Simulation summary

Within rev-vdW-DF2, NaHTe (space group P4/nmm) is found to have an electron effective mass m* of 0.34 m0.
Within PBEsol, H8NC3Cl (space group P2_1/c) (remark: without LO-TO splitting) is found to have an ω_max(Γ) of 3002 cm-1.
Within PBEsol+D3(BJ), Pu2Rh2In (space group P4/mbm) is found to have a magnetic moment per atom of 1.93 μB/atom.
rock-salt GaTe (space group Fm-3m) (under uniaxial strain of +1.5% in the [001] direction, other dimensions fixed) was studied in LDA, where its DOS within ~0.2 eV of E_F equals 0.389 states/eV per atom, its average v_F equals 11.64 10⁵ m/s, its energy relative to the unstrained structure equals 1.460 meV atom⁻¹ and its uniaxial stress σ (positive in tension) equals 1.385 GPa.
Within SevenNet-0 (machine-learned potential), TiNbCo2Si4 (space group P-4m2) is found to have an elastic stiffness c44 of 38.60 GPa and a polycrystalline Poisson's ratio ν (Hill average) of 0.401.
C6H8N2 (space group P2_1/c) (under 3 GPa pressure) was studied in PET-MAD-S 1.6+D3(BJ) (machine-learned potential) (remark: without LO-TO splitting), where its ω_max(Γ) equals 3169 cm-1.
TiTaNbCo (space group F-43m) was studied in TM, where its formation energy equals -0.04 eV per atom.
Within PET-OMat-S (machine-learned potential), MnFe3 (space group P6_3/mmc) is found to have a cell volume per atom of 10.2 Å³/atom.